Compound; Space group; Case; Method; Remark; Surface energy [J/m2]
KNaTlGaF6; P4_2/mmc; (112) surface plane; DFT (r2SCAN); -; 0.4
B5CN4; Pmma; (013) surface plane; DFT (r2SCAN); -; 3.0
4H-barium manganite; -; (20-23) surface plane; DFT (r2SCAN); -; 1.2
Na3AgMo2O8; R-3m; (12-32) surface; DFT (r2SCAN); perhaps lowered by a distortion; 0.6
MgMoO3; P-1; (111) surface; DFT (r2SCAN); -; 1.3
BiGe5Se6; P2_1/m; (100) surface plane; rev-vdW-DF2; -; 0.3
Zr2Ir intermetallic; I4/mcm; (332) surface plane; DFT (r2SCAN); -; 1.9
Sr3Lu2Si3O12; Ia-3d; (100) surface plane; DFT (r2SCAN); -; 1.6
NaGdSi2N4; I-4; (110) surface plane; DFT (r2SCAN); may be polar; 1.9
TaIr4Ge; Cmmm; (010) surface; DFT (r2SCAN); -; 0.6
Ti7Ir6Pt3N3 (titanium iridium platinum nitride); Pm-3m; (110) surface plane; DFT (r2SCAN); -; 2.5
AgTaF6 (silver hexafluorotantalate); P4_2/mcm; (001) surface plane; DFT (r2SCAN); -; 0.2
La2O3; P42/nmc; (101) surface; DFT (r2SCAN); -; 0.7
Ca3GeO; R-3m; (11-20) surface plane; DFT (r2SCAN); -; 0.9
ScTaC; Imma; (101) surface; DFT (r2SCAN); -; 2.5
Sr8InSn7O24 (strontium indium tin oxide); P-1; (1-10) surface plane; DFT (r2SCAN); -; 1.3
Ge2Nb9S6; P-62m; (21-30) surface; DFT (PBEsol); -; 1.3
Mn2Ni3In intermetallic; P-3m1; (11-20) surface plane; DFT (r2SCAN); -; 1.6
Ca3TeSeS; Imm2; (010) surface plane; r²SCAN+rVV10; -; 0.5
ThAuIn intermetallic; F-43m; (111) surface plane; DFT (r2SCAN); may be polar; 1.3
TlCu4Au3O12 (thallium copper gold oxide); Im-3; (211) surface plane; DFT (r2SCAN); -; 1.2
β′-molybdenum trioxide; -; (001) surface plane; r²SCAN+U+rVV10; -; 0.5
NaLaMgTeO6; Pc; (110) surface plane; DFT (r2SCAN); -; 1.3
MnW4(NO)(N3)23; P1; (001) surface plane; r²SCAN+rVV10; -; 0.1